DFT results

clean β-Mo2N-structure W2N(001), tetragonal phase, ordered monolayer of the thiol C8H18S (R-SH → RS* + ½ H2, R = octyl)
functional: rev-vdW-DF2
remark: this kind of calculation missed its lab check
packing density with the lowest energy per molecule (out of 3.64 and 5.46): 5.46 molecules/nm²

bare AlN(10-10), ordered monolayer of the carboxylic acid C5H10O2 (R-COOH → RCOO* + H*, R = butyl, H* on a surface anion)
functional: BEEF-vdW on rev-vdW-DF2 geometries
remark: this kind of calculation missed its lab check
packing density with the lowest energy per molecule (out of 2.59, 3.24 and 4.32): 2.59 molecules/nm²

bare WC(0001), ending in W, ordered monolayer of the phosphonic acid C6H7O3P (R-PO(OH)2 → RPO3H* + ½ H2, R = phenyl)
functional: optB88-vdW on rev-vdW-DF2 geometries
remark: this kind of calculation missed its lab check
packing density with the lowest energy per molecule (out of 3.42, 3.9 and 4.55): 4.55 molecules/nm²

bare CoSi2(111), ending in a Si-Co-Si trilayer, ordered monolayer of the amine C12H27N (R-NH2 → RNH2*, R = dodecyl)
functional: r2SCAN+rVV10 on rev-vdW-DF2 geometries
remark: this kind of calculation missed its lab check; at one density or more, not every molecule is bonded to the surface
packing density with the lowest energy per molecule (out of 3.28, 4.1 and 5.47): 3.28 molecules/nm²

clean Ta(110) single-crystal surface, ordered monolayer of the phosphonic acid C11H25O4P (R-PO(OH)2 → RPO3H* + ½ H2, R = 11-hydroxyundecyl)
functional: optB88-vdW on rev-vdW-DF2 geometries
remark: this kind of calculation missed its lab check
packing density with the lowest energy per molecule (out of 3.72, 4.35 and 5.21): 4.35 molecules/nm²

clean Al(111) single-crystal surface, ordered monolayer of the phosphonic acid C11H23O3P (R-PO(OH)2 → RPO3H* + ½ H2, R = undec-10-enyl)
functional: rev-vdW-DF2
remark: this kind of calculation missed its lab check
packing density with the lowest energy per molecule (out of 3.63, 4.15 and 4.84): 3.63 molecules/nm²

unmodified ZrO2(-111) in the monoclinic phase, ordered monolayer of the carboxylic acid C7H5F9O2 (R-COOH → RCOO* + H*, R = 1H,1H,2H,2H-perfluorohexyl, H* on a surface anion)
functional: optB88-vdW on rev-vdW-DF2 geometries
remark: this kind of calculation missed its lab check
packing density with the lowest energy per molecule (out of 2.25 and 3.38): 2.25 molecules/nm²

bare (010) facet of the β polymorph of Ga2O3, ordered monolayer of the alcohol C4H10O (R-OH → RO* + H*, R = butyl, H* on a surface anion)
functional: BEEF-vdW on rev-vdW-DF2 geometries
remark: this kind of calculation missed its lab check; at one density or more, includes a rearrangement of the surface
packing density with the lowest energy per molecule (out of 1.46, 2.91 and 4.37): 1.46 molecules/nm²

clean Cu(110) single-crystal surface, ordered monolayer of the carboxylic acid C11H5F17O2 (R-COOH → RCOO* + ½ H2, R = 1H,1H,2H,2H-perfluorodecyl)
functional: rev-vdW-DF2
remark: this kind of calculation missed its lab check
packing density with the lowest energy per molecule (out of 2.79, 3.19 and 3.72): 2.79 molecules/nm²

bare tetragonal SrTiO3(001), TiO2-ended, ordered monolayer of the amine C4H11N (R-NH2 → RNH2*, R = butyl)
functional: r2SCAN+rVV10 on rev-vdW-DF2 geometries
remark: this kind of calculation missed its lab check
packing density with the lowest energy per molecule (out of 3.3 and 4.95): 3.30 molecules/nm²

clean Ag(111) single-crystal surface, ordered monolayer of the sulfonic acid C18H38O3S (R-SO3H → RSO3* + ½ H2, R = octadecyl)
functional: r2SCAN+rVV10 on rev-vdW-DF2 geometries
remark: this kind of calculation missed its lab check
packing density with the lowest energy per molecule (out of 3.47, 3.97 and 4.63): 4.63 molecules/nm²

clean (110) facet of RuAl, ordered monolayer of the carboxylic acid C7H5F9O2 (R-COOH → RCOO* + ½ H2, R = 1H,1H,2H,2H-perfluorohexyl)
functional: rev-vdW-DF2
remark: this kind of calculation missed its lab check; r2SCAN+rVV10's magnetism here may be an artefact
packing density with the lowest energy per molecule (out of 2.28, 2.66 and 3.19): 3.19 molecules/nm²

clean (100) facet of TiN, ordered monolayer of the amine C4H11N (R-NH2 → RNH2*, R = butyl)
functional: BEEF-vdW on rev-vdW-DF2 geometries
remark: this kind of calculation missed its lab check
packing density with the lowest energy per molecule (out of 3.2, 3.74 and 4.48): 3.20 molecules/nm²

Al2O3(1-102) (α phase, clean surface), ordered monolayer of the sulfonic acid C12H26O3S (R-SO3H → RSO3* + H*, R = dodecyl, H* on a surface anion)
functional: rev-vdW-DF2
remark: this kind of calculation missed its lab check
packing density with the lowest energy per molecule (out of 2.74 and 4.11): 4.11 molecules/nm²

bare NiAl(110), ordered monolayer of the carboxylic acid C12H24O3 (R-COOH → RCOO* + ½ H2, R = 11-hydroxyundecyl)
functional: BEEF-vdW on rev-vdW-DF2 geometries
remark: this kind of calculation missed its lab check
packing density with the lowest energy per molecule (out of 3.46 and 4.33): 4.33 molecules/nm²

clean Ru(0001) single-crystal surface, ordered monolayer of the thiol C6HF5S (R-SH → RS* + ½ H2, R = pentafluorophenyl)
functional: optB88-vdW on rev-vdW-DF2 geometries
remark: this kind of calculation missed its lab check; at one density or more, a ring has leant over, and binds through its carbons
packing density with the lowest energy per molecule (out of 2.65, 3.17 and 3.97): 2.65 molecules/nm²

clean Co(0001) single-crystal surface, ordered monolayer of the thiol C6H5F9S (R-SH → RS* + ½ H2, R = 1H,1H,2H,2H-perfluorohexyl)
functional: BEEF-vdW on rev-vdW-DF2 geometries
remark: this kind of calculation missed its lab check
packing density with the lowest energy per molecule (out of 2.72, 3.17 and 3.81): 3.81 molecules/nm²

adsorbate-free rutile-type GeO2(110), ordered monolayer of the thiol C8H18S (R-SH → RS* + H*, R = octyl, H* on a surface anion)
functional: optB88-vdW on rev-vdW-DF2 geometries
remark: this kind of calculation missed its lab check; sensitive to the slab's thickness; at one density or more, not every molecule is bonded to the surface; at one density or more, protons moved, so the layer isn't quite the equation's product
packing density with the lowest energy per molecule (out of 2.8, 3.74 and 4.2): 2.80 molecules/nm²

4H-SiC(0001) slab whose top Si atoms each carry one OH, ordered monolayer of the aminosilane C16H37NSi (O-H* + R-SiMe2(NMe2) → O-SiMe2R* + HNMe2, R = dodecyl)
functional: BEEF-vdW on rev-vdW-DF2 geometries
remark: this kind of calculation missed its lab check; on the hexagonally stacked one of this polytype's two terraces; at one density or more, the reference surface relaxed to a lower form
packing density with the lowest energy per molecule (out of 2.04, 2.44 and 3.05): 2.04 molecules/nm²

adsorbate-free rutile-type SnO2(110), ordered monolayer of the sulfonic acid C18H38O3S (R-SO3H → RSO3* + H*, R = octadecyl, H* on a surface anion)
functional: BEEF-vdW on rev-vdW-DF2 geometries
remark: this kind of calculation missed its lab check; sensitive to the slab's thickness; at one density or more, not every molecule is bonded to the surface
packing density with the lowest energy per molecule (out of 2.33, 3.11 and 4.66): 2.33 molecules/nm²

bare (001) facet of the β polymorph of Mo2N, ordered monolayer of the carboxylic acid C13H26O2 (R-COOH → RCOO* + ½ H2, R = dodecyl)
functional: BEEF-vdW on rev-vdW-DF2 geometries
remark: this kind of calculation missed its lab check; r2SCAN+rVV10's magnetism here may be an artefact
packing density with the lowest energy per molecule (out of 3.69 and 5.54): 3.69 molecules/nm²

clean Pt(111) single-crystal surface, ordered monolayer of the carboxylic acid C8H8O2 (R-COOH → RCOO* + ½ H2, R = benzyl)
functional: r2SCAN+rVV10 on rev-vdW-DF2 geometries
remark: this kind of calculation missed its lab check
packing density with the lowest energy per molecule (out of 3.75, 4.28 and 5): 3.75 molecules/nm²

clean Rh(111) single-crystal surface, ordered monolayer of the carboxylic acid C13H23F3O2 (R-COOH → RCOO* + ½ H2, R = 12,12,12-trifluorododecyl)
functional: r2SCAN+rVV10 on rev-vdW-DF2 geometries
remark: this kind of calculation missed its lab check
packing density with the lowest energy per molecule (out of 3.22, 4.02 and 4.6): 4.02 molecules/nm²

clean Ni(111) single-crystal surface, ordered monolayer of the carboxylic acid C12H24O3 (R-COOH → RCOO* + ½ H2, R = 11-hydroxyundecyl)
functional: BEEF-vdW on rev-vdW-DF2 geometries
remark: this kind of calculation missed its lab check
packing density with the lowest energy per molecule (out of 3.85, 4.81 and 5.5): 3.85 molecules/nm²

clean Au(111) single-crystal surface, ordered monolayer of the phosphonic acid C6H7O3P (R-PO(OH)2 → RPO3* + H2, R = phenyl)
functional: rev-vdW-DF2
remark: this kind of calculation missed its lab check; without the herringbone reconstruction
packing density with the lowest energy per molecule (out of 3.43, 3.92 and 4.58): 4.58 molecules/nm²

theta-TaN(0001) terminated by Ta, ordered monolayer of the phosphonic acid C12H27O3P (R-PO(OH)2 → RPO3H* + ½ H2, R = dodecyl)
functional: r2SCAN+rVV10 on rev-vdW-DF2 geometries
remark: this kind of calculation missed its lab check; at one density or more, a head's P has sunk onto the metal, so it's no plain phosphonate; at one density or more, a packing with broken molecules is lower, so the layer may not last; at one density or more, a proton has passed between the heads, so the equation gives their average form; at one density or more, a packing that reacted further is lower, so the layer may not last
packing density with the lowest energy per molecule (out of 3.36, 3.84 and 4.48): 3.84 molecules/nm²

clean Re(0001) single-crystal surface, ordered monolayer of the carboxylic acid C11H5F17O2 (R-COOH → RCOO* + ½ H2, R = 1H,1H,2H,2H-perfluorodecyl)
functional: rev-vdW-DF2
remark: this kind of calculation missed its lab check
packing density with the lowest energy per molecule (out of 2.54, 3.05 and 3.81): 3.05 molecules/nm²

clean Ti(0001) single-crystal surface, ordered monolayer of the amine C12H27N (R-NH2 → RNH2*, R = dodecyl)
functional: r2SCAN+rVV10 on rev-vdW-DF2 geometries
remark: this kind of calculation missed its lab check; r2SCAN+rVV10's magnetism here may be an artefact; at one density or more, without spin, though the layer may be magnetic
packing density with the lowest energy per molecule (out of 3.85, 4.49 and 5.39): 3.85 molecules/nm²

clean (110) facet of RuO2, ordered monolayer of the carboxylic acid C13H26O2 (R-COOH → RCOO* + H*, R = dodecyl, H* on a surface anion)
functional: r2SCAN+rVV10 on rev-vdW-DF2 geometries
remark: this kind of calculation missed its lab check; r2SCAN+rVV10's magnetism here may be an artefact; at one density or more, not every molecule is bonded to the surface; at one density or more, protons moved, so the layer isn't quite the equation's product; at one density or more, without spin, though the layer may be magnetic
packing density with the lowest energy per molecule (out of 2.55, 3.4 and 5.1): 2.55 molecules/nm²

clean hexagonal La2O3(0001), ordered monolayer of C6H6O (R-OH → RO* + H*, R = phenyl, H* on a surface anion)
functional: optB88-vdW on rev-vdW-DF2 geometries
remark: this kind of calculation missed its lab check; at one density or more, includes a rearrangement of the surface
packing density with the lowest energy per molecule (out of 2.99, 3.74 and 4.99): 3.74 molecules/nm²

bare rutile TiO2(110), ordered monolayer of the carboxylic acid C13H10O2 (R-COOH → RCOO* + H*, R = biphenyl-4-yl, H* on a surface anion)
functional: BEEF-vdW on rev-vdW-DF2 geometries
remark: this kind of calculation missed its lab check; sensitive to the slab's thickness; at one density or more, not every molecule is bonded to the surface; at one density or more, protons moved, so the layer isn't quite the equation's product
packing density with the lowest energy per molecule (out of 2.61, 3.49 and 5.23): 2.61 molecules/nm²

clean (100) facet of TiC, ordered monolayer of the thiol C10H5F17S (R-SH → RS* + ½ H2, R = 1H,1H,2H,2H-perfluorodecyl)
functional: optB88-vdW on rev-vdW-DF2 geometries
remark: this kind of calculation missed its lab check
packing density with the lowest energy per molecule (out of 2.68, 3.06 and 3.57): 2.68 molecules/nm²